Computed values

Formula	System	Method	Remark	Result
α-cristobalite SiO2(101) with 4.9 F atoms per nm²	ligand transfer F* + SiBr(CH3)3 → Br* + SiF(CH3)3, which hands Br to a top Si atom (originally bonded to 3 O and 1 F), lateral cell area of 1.63 nm²	r²SCAN+rVV10	this method missed its lab check on barriers	reaction barrier with respect to the adsorbed reactant 1.91 eV; energy of the TS referenced to the separated reactants 1.47 eV; reverse activation energy from the adsorbed products 1.63 eV; overall energy barrier, desorption included (largest energy rise from any state to any later state) 1.91 eV
otherwise H-saturated Ge(001)(2×1)	reaction C3H7* → H* + C3H6(g) (β-hydride elimination; the group's β H atom goes to the Ge atom that bore the alkyl) at the two atoms of one dimer (Ge-C3H7 and Ge-H), 2.56 nm² slab cell	HSE06-D3(BJ)//r²SCAN+rVV10 with a ωB97M-V cluster correction	not checked against measurements	energy barrier 3.54 eV; reverse activation energy from the adsorbed products 2.36 eV